Compound & System & Functional & Remark & d(Ru–H) [Å] & Smallest bond length d(Ru–Ru) [Å] & Longest Ru-Ru bond distance [Å] \\
\hline
clean Ru(0001) & surface Ru atom (bonded to H and 9 Ru; level with the adsorbate-free surface's top heavy atom) beside the adsorbed product of the step SiMe3* → SiMe2* + Me* (earlier: SiMe3(NMe2) dissociates at its bond to NMe2), adsorbate coverage of 0.99 per nm² & r²SCAN+rVV10 & the product may have lower forms & 2.07 & 2.54 & 2.75 \\